With HSE06 on r²SCAN geometries, we obtain for an O atom (bonded to 3 In; to 4 In without the defect; 2.97 Å from the defect) at interstitial H (charge -1; as a hydroxyl; nearest metals In at 2.7 Å, In at 2.7 Å, In at 2.9 Å, In at 3.3 Å and In at 3.3 Å) in indium zinc oxide (amorphous, 5 In per 1 Zn) (remark: such values missed their lab check; a learned potential made the glass; metals trap two of the electrons, and in HSE06 such forms are almost never as stable as charge +1; includes a lasting rearrangement of the glass) an oxygen-17 quadrupolar coupling C_Q of 2.44 MHz.
With TASK on r²SCAN geometries, we obtain for cubic BN (F-43m) with Be on 3.12% of the B sites (2.7×10²¹ cm⁻³) (periodic array of neutral dopants, at the undoped r2SCAN lattice, no spin-orbit coupling) (remark: not checked against measurements) a calculated E_C − E_V of the undoped host of 5.444 eV.